First-principles data

LDA gives SrCaAuP [F-43m] an electron effective mass of 0.12 m_e.